Computed values

With ωB97M-V//ωB97X-D3(BJ), we obtain for gaseous TaFCl (name: chlorofluorotantalum) (remark: a ground state's spin is unsure) a Ta 6s contribution to the orbital occupied by the extra electron at the optimized anion geometry of 70 %, a Ta 5d contribution to the orbital occupied by the extra electron at the optimized anion geometry of 26 %, a share of the attached electron's orbital in the relaxed anion not accounted for by the isolated atoms' occupied shells of 4 % and an rms radius of the added electron's orbital at the anion equilibrium geometry of 2.2 Å. With ωB97M-V//ωB97X-D3(BJ), we obtain for gaseous TaMeCl (name: chloro(methyl)tantalum) (remark: a ground state's spin is unsure) a Ta 6s contribution to the orbital occupied by the extra electron at the optimized anion geometry of 58 %, a Ta 5d contribution to the orbital occupied by the extra electron at the optimized anion geometry of 36 %, a share of the attached electron's orbital in the relaxed anion not accounted for by the isolated atoms' occupied shells of 4 % and an rms radius of the added electron's orbital at the anion equilibrium geometry of 2.2 Å. Calculations on gaseous TaCl(NH2) (name: amidochlorotantalum) with ωB97M-V//ωB97X-D3(BJ) (remark: a ground state's spin is unsure) yield a Ta 6s contribution to the orbital occupied by the extra electron at the optimized anion geometry of 63 %, a Ta 5d contribution to the orbital occupied by the extra electron at the optimized anion geometry of 29 %, a share of the attached electron's orbital in the relaxed anion not accounted for by the isolated atoms' occupied shells of 6 % and an rms radius of the added electron's orbital at the anion equilibrium geometry of 2.3 Å. Calculations on gaseous TaO2 (name: tantalum dioxide) with ωB97M-V//ωB97X-D3(BJ) yield a Ta 6s contribution to the orbital occupied by the extra electron at the optimized anion geometry of 66 %, a Ta 5d contribution to the orbital occupied by the extra electron at the optimized anion geometry of 22 %, a share of the attached electron's orbital in the relaxed anion not accounted for by the isolated atoms' occupied shells of 10 % and an rms radius of the added electron's orbital at the anion equilibrium geometry of 1.9 Å.